Calculated properties

Formula  Symmetry  Case  Functional  Result
SrHfP2  R-3m  -  PBEsol  minimum optical phonon frequency ω<sub>min</sub> at the Γ point (imaginary modes negative) 107.5 cm-1
1T-SnS<sub>2</sub>  -  (0001) biaxial strain, ε<sub>∥</sub> = +1%, ε<sub>⊥</sub> = 0  LDA  minimum optical phonon frequency ω<sub>min</sub> at the Γ point (imaginary modes negative) 200.1 cm-1
Zn<sub>2</sub>SSe  P3m1  -0.75% (0001) biaxial strain  LDA  minimum optical phonon frequency ω<sub>min</sub> at the Γ point (imaginary modes negative) 58.54 cm-1; average high-frequency dielectric constant 6.656; long-wavelength refractive index n<sub>∞</sub> averaged over polarisation directions 2.580
ScSn<sub>2</sub>  Fd-3m  -  PBEsol  minimum optical phonon frequency ω<sub>min</sub> at the Γ point (imaginary modes negative) -66.08 cm-1
AlB2-type MgB<sub>2</sub>  -  +3% uniaxial strain parallel to [1-100]  PET-OMAD-S (machine-learned potential)  minimum optical phonon frequency ω<sub>min</sub> at the Γ point (imaginary modes negative) 308.0 cm-1
hcp Cu  P63/mmc  -  PBE  minimum optical phonon frequency ω<sub>min</sub> at the Γ point (imaginary modes negative) 105.8 cm-1
ZnSiN<sub>2</sub>  P3m1  at p = 4.5 GPa  PBE  minimum optical phonon frequency ω<sub>min</sub> at the Γ point (imaginary modes negative) 161.3 cm-1
Sc<sub>2</sub>GaAlO<sub>6</sub>  P-6m2  -  MACE-MPA-0 (machine-learned potential)  minimum optical phonon frequency ω<sub>min</sub> at the Γ point (imaginary modes negative) 119.2 cm-1
YGaN2  R-3m  -  optB88-vdW  minimum optical phonon frequency ω<sub>min</sub> at the Γ point (imaginary modes negative) 91.35 cm-1
LiPbN  P42/mmc  -  PET-MAD-S 1.6 (machine-learned potential)  minimum optical phonon frequency ω<sub>min</sub> at the Γ point (imaginary modes negative) -170.3 cm-1
InC  P6<sub>3</sub>/mmc  -  PBEsol  minimum optical phonon frequency ω<sub>min</sub> at the Γ point (imaginary modes negative) 61.75 cm-1
NaMgAs  P4/nmm  -  SevenNet-0+D3(BJ) (machine-learned potential)  minimum optical phonon frequency ω<sub>min</sub> at the Γ point (imaginary modes negative) 95.90 cm-1